DFT results

With HSE, we obtain for an O substitutional on N adjacent to an O substitutional on N in h-BN (at the measured lattice, charge +1, spin 1/2, about Cs symmetry, nucleus: N with 3 B at 1.44 to 1.46 Å, 1.46 Å from the atom with the most spin) a principal ¹⁴N hyperfine value (smallest in size) of 7.73 MHz, a principal ¹⁴N hyperfine value (middle in size) of 7.88 MHz, a principal ¹⁴N hyperfine value (largest in size) of 13.6 MHz and a core-polarization part of the isotropic ¹⁴N hyperfine coupling of -0.95 MHz.
With HSE, we obtain for a Mn substitutional on Ga adjacent to a Ca substitutional on Ga in wurtzite GaN (P63mc, hexagonal) (charge +1, spin 1, about Cs symmetry, nucleus: N with 1 Mn at 1.82 Å and 3 Ga at 2.02 to 2.03 Å, 1.82 Å from the atom with the most spin, mean of 2 alike) a principal ¹⁴N hyperfine value (smallest in size) of -0.30 MHz, a principal ¹⁴N hyperfine value (middle in size) of -1.38 MHz, a principal ¹⁴N hyperfine value (largest in size) of -8.03 MHz and a core-polarization part of the isotropic ¹⁴N hyperfine coupling of 1.91 MHz.